We ran DFT (r2SCAN) on LaYPt2 in Amm2 and found that its mean Bader charge on lanthanum atoms is 1.50 e, its mean Bader charge on yttrium atoms is 1.75 e and its mean Bader charge on platinum atoms is -1.63 e.

When K₄CuSi₂O₇ in P1̄, no. 2 is calculated with r2SCAN+U, the mean Bader charge on potassium atoms is 0.86 e, the mean Bader charge on copper atoms is 1.07 e, the mean Bader charge on silicon atoms is 3.29 e and the mean Bader charge on oxygen atoms is -1.58 e.

We ran DFT (r2SCAN) on Gd₂O₂(SeO₄) in I4̄2m, no. 121 and found that its mean Bader charge on gadolinium atoms is 2.20 e, its mean Bader charge on selenium atoms is 3.06 e and its mean Bader charge on oxygen atoms is -1.25 e.

We ran DFT (r2SCAN) on Cr3Mn3P2 in C2 and found that its mean Bader charge on chromium atoms is 0.47 e, its mean Bader charge on manganese atoms is 0.50 e and its mean Bader charge on phosphorus atoms is -1.45 e.

We ran DFT (r2SCAN) on YbPdSn₂ in Cmcm, no. 63 and found that its mean Bader charge on ytterbium atoms is 1.37 e, its mean Bader charge on palladium atoms is -0.98 e and its mean Bader charge on tin atoms is -0.19 e.

We ran DFT (r2SCAN) on Zr₅Ru₄Rh in P4/mmm, no. 123 and found that its mean Bader charge on zirconium atoms is 1.55 e, its mean Bader charge on ruthenium atoms is -1.55 e and its mean Bader charge on rhodium atoms is -1.55 e.

We ran DFT (r2SCAN) on Ni₃IrGa in P2₁/c, no. 14 and found that its mean Bader charge on nickel atoms is 0.04 e, its mean Bader charge on iridium atoms is -0.63 e and its mean Bader charge on gallium atoms is 0.51 e.

We ran r2SCAN+rVV10 on La4Ag3Sb8 in I-42m and found that its mean Bader charge on lanthanum atoms is 1.52 e, its mean Bader charge on silver atoms is -0.25 e and its mean Bader charge on antimony atoms is -0.66 e.

When Zr2Pd2AlBi in I-42d is calculated with DFT (r2SCAN), the mean Bader charge on zirconium atoms is 1.63 e, the mean Bader charge on palladium atoms is -1.98 e, the mean Bader charge on aluminum atoms is 1.16 e and the mean Bader charge on bismuth atoms is -0.47 e.

We ran DFT (r2SCAN) on BaMgB12 in Fm-3m and found that its mean Bader charge on barium atoms is 1.43 e, its mean Bader charge on magnesium atoms is 1.77 e and its mean Bader charge on boron atoms is -0.27 e.

When LaCoP in I41md is calculated with DFT (r2SCAN), the mean Bader charge on lanthanum atoms is 1.51 e, the mean Bader charge on cobalt atoms is -0.20 e and the mean Bader charge on phosphorus atoms is -1.32 e.

When C₄H₆N₈O₈ in P2₁, no. 4 is calculated with r2SCAN+rVV10, the mean Bader charge on carbon atoms is 0.71 e, the mean Bader charge on hydrogen atoms is 0.16 e, the mean Bader charge on oxygen atoms is -0.48 e and the mean Bader charge on nitrogen atoms is 0.01 e.

When ZnAl2(SeO3)4 in Pc is calculated with DFT (r2SCAN), the mean Bader charge on zinc atoms is 1.40 e, the mean Bader charge on aluminum atoms is 2.61 e, the mean Bader charge on selenium atoms is 2.15 e and the mean Bader charge on oxygen atoms is -1.27 e.

We ran r2SCAN+U+rVV10 on Au₂VBr₆ in C2/c, no. 15 and found that its mean Bader charge on gold atoms is 0.24 e, its mean Bader charge on vanadium atoms is 1.68 e and its mean Bader charge on bromine atoms is -0.36 e.

When Au2AgSn in Pmmn is calculated with DFT (r2SCAN), the mean Bader charge on gold atoms is -0.44 e, the mean Bader charge on silver atoms is 0.17 e and the mean Bader charge on tin atoms is 0.70 e.

We ran DFT (r2SCAN) on Ca₃Cu₂Zn₂P₄ in P3̄m1, no. 164 and found that its mean Bader charge on calcium atoms is 1.44 e, its mean Bader charge on copper atoms is -0.08 e, its mean Bader charge on zinc atoms is 0.63 e and its mean Bader charge on phosphorus atoms is -1.36 e.

When Ac₂NpN₂Te₂ in C2/m, no. 12 is calculated with r2SCAN+rVV10, the mean Bader charge on actinium atoms is 2.01 e, the mean Bader charge on neptunium atoms is 1.83 e, the mean Bader charge on nitrogen atoms is -1.66 e and the mean Bader charge on tellurium atoms is -1.25 e.

We ran DFT (r2SCAN) on ScTiB₃ in Cmcm, no. 63 and found that its mean Bader charge on scandium atoms is 1.59 e, its mean Bader charge on titanium atoms is 1.37 e and its mean Bader charge on boron atoms is -0.99 e.

We ran DFT (r2SCAN) on PdAg₃ in I4/mmm, no. 139 and found that its mean Bader charge on palladium atoms is -0.22 e and its mean Bader charge on silver atoms is 0.07 e.

When Tl₂ZnBr₃Cl in P2₁/m, no. 11 is calculated with r2SCAN+rVV10, the mean Bader charge on thallium atoms is 0.73 e, the mean Bader charge on zinc atoms is 1.03 e, the mean Bader charge on bromine atoms is -0.60 e and the mean Bader charge on chlorine atoms is -0.69 e.

We ran r2SCAN+rVV10 on RbYGeSe₃ in P2₁/m, no. 11 and found that its mean Bader charge on rubidium atoms is 0.81 e, its mean Bader charge on yttrium atoms is 1.95 e, its mean Bader charge on germanium atoms is 0.57 e and its mean Bader charge on selenium atoms is -1.11 e.

We ran DFT (r2SCAN) on Y₂Ir₄Ga₃Ge in P4̄m2, no. 115 and found that its mean Bader charge on yttrium atoms is 1.87 e, its mean Bader charge on iridium atoms is -1.35 e, its mean Bader charge on gallium atoms is 0.45 e and its mean Bader charge on germanium atoms is 0.32 e.

When SrLaO₂I in Cmcm, no. 63 is calculated with r2SCAN+rVV10, the mean Bader charge on strontium atoms is 1.57 e, the mean Bader charge on lanthanum atoms is 2.01 e, the mean Bader charge on oxygen atoms is -1.39 e and the mean Bader charge on iodine atoms is -0.80 e.

When LaZr4N6 in Cmcm is calculated with DFT (r2SCAN), the mean Bader charge on lanthanum atoms is 1.86 e, the mean Bader charge on zirconium atoms is 2.24 e and the mean Bader charge on nitrogen atoms is -1.80 e.